With GGA-PBEsol, we obtain for LiHTe (Pmc21) (+0.75% biaxial strain parallel to (100)) (remark: doubtful) a mean electron effective mass of 0.50 m_e.
With r²SCAN, we obtain for ZnPb3S4 (Pmm2) a mean electron effective mass of 0.25 m_e.
With PBEsol+D3, we obtain for SiNH6F (R3m) a mean electron effective mass of 0.57 m_e.
Calculations on C4O2Se4 (P21/c) with LDA (remark: doubtful) yield a mean electron effective mass of 1.82 m_e.
With r²SCAN+D3(BJ), we obtain for CBrN (Imm2) a mean electron effective mass of 0.76 m_e.
Calculations on C8H26Al2N4 (P-1) ((001) biaxial strain, ε_∥ = +2%, ε_⊥ = 0) with rVV10 yield a mean electron effective mass of 1.22 m_e.
With LDA, we obtain for urea (CH4N2O) (P-421m) (at 6 GPa) a mean electron effective mass of 1.76 m_e.
Calculations on 2H delafossite CuYO2 (-2.4% biaxial strain parallel to (10-10)) with LDA yield a mean electron effective mass of 0.74 m_e.
Calculations on InSbF6 (C2/m) (+1.5% uniaxial strain along [100]) with HSE yield a mean electron effective mass of 0.49 m_e.
Calculations on Zn3Cd2Te2O3 (P1) with r²SCAN+D3(BJ)-ATM yield a mean electron effective mass of 0.10 m_e.
Calculations on C5H4N2O2 (P21/m) with rVV10 (remark: doubtful) yield a mean electron effective mass of 2.95 m_e.
With WC, we obtain for Cd3STe2 (Imm2) ((001) biaxial strain, ε_∥ = -3%, ε_⊥ = 0) a mean electron effective mass of 0.08 m_e.
Calculations on NaLi2AcP2 (P-3m1) with r²SCAN yield a mean electron effective mass of 0.48 m_e.
With r²SCAN, we obtain for monoclinic digallium triselenide ([100], [010] shear strain component = +5.4%) a mean electron effective mass of 0.18 m_e.
Calculations on BiLa2Na2Cl5 (I4/mmm) with r²SCAN+D3(BJ) yield a mean electron effective mass of 0.19 m_e.
Calculations on BaCa2CdSi2O8 (P-3m1) with GGA-PBEsol yield a mean electron effective mass of 0.41 m_e.
With HLE17, we obtain for YbBiO4 (I41/amd) (on the lattice of YbVO4) a mean electron effective mass of 0.27 m_e.
Calculations on CdBa2Ge2O7 (P-421m) with GGA-PBEsol yield a mean electron effective mass of 0.37 m_e.
Calculations on TiCd6O8 (Fm-3m) (at a pressure of 6 GPa) with GGA-PBEsol (remark: doubtful: the gap is so narrow that the bands may be inverted) yield a mean electron effective mass of 0.20 m_e.
With r²SCAN, we obtain for Rb2GeClBr5 (I4mm) ((001) biaxial strain, ε_∥ = +2.4%, ε_⊥ = 0) a mean electron effective mass of 0.44 m_e.
With r²SCAN, we obtain for AgFr4Br3 (Cmmm) a mean electron effective mass of 0.52 m_e.
Calculations on C6H4BCl3N2Te (C2/m) with LDA yield a mean electron effective mass of 2.13 m_e.
Calculations on PtN2 (platinum dinitride) (Pa-3) (+1% strain applied along the [001] axis) with HSE (remark: doubtful) yield a mean electron effective mass of 0.63 m_e.
Calculations on Al4BaSe7 (C2/c) with r²SCAN yield a mean electron effective mass of 0.29 m_e.
Calculations on C15H7Cl2N4O2 (P21/c) (at a pressure of 1 GPa) with HSE06+D3(BJ) yield a mean electron effective mass of 1.15 m_e.
Calculations on Al4Ga3As4Sb3 (R3m) with GGA-PBEsol yield a mean electron effective mass of 0.08 m_e.
With LDA, we obtain for TiLi2Ag2S4 (I-42m) a mean electron effective mass of 1.34 m_e.
With r²SCAN, we obtain for PdCs2F3Cl (Amm2) (remark: doubtful) a mean electron effective mass of 2.48 m_e.
With WC, we obtain for Cs2LiNF6 (Fm-3m) (at 9 GPa) a mean electron effective mass of 1.79 m_e.
Calculations on CdCa2Te3 (Immm) with WC yield a mean electron effective mass of 0.73 m_e.
With LDA, we obtain for Hg3Bi2S2Cl8 (C2/m) (+1.6% biaxial strain in the (100) plane) a mean electron effective mass of 1.21 m_e.
Calculations on Sr3BaO3 (Imm2) (-1% biaxial strain parallel to (001)) with PBEsol+D3(BJ) (remark: doubtful) yield a mean electron effective mass of 0.32 m_e.